Computed values

Compound & System & Method & Remark & Result \\
\hline
a-Ta$_{2}$O$_{5}$ with an OH site density of 4.7 sites/nm² & reaction Si(nPr)(OMe)3 → Si(nPr)(OMe)2* + OMe* (Si(nPr)(OMe)3 = trimethoxy(propyl)silane), simulation cell cross-section 1.27 nm² & r2SCAN+rVV10 & one patch of a glass that a learned potential made; the slab has a lower form & Bader charge of the reacting Ta atom at the transition state 3.04 e; Bader charge of the reacting Si atom at the transition state 3.21 e \\
Ta(110) (clean surface) & reaction MoOCl4 → MoCl4* + O*, simulation cell cross-section 1.23 nm² & r2SCAN+rVV10 & - & Bader charge of the reacting Ta atom at the transition state 0.36 e; Bader charge of the reacting Mo atom at the transition state 0.67 e; Bader charge of the reacting O atom at the transition state -1.22 e \\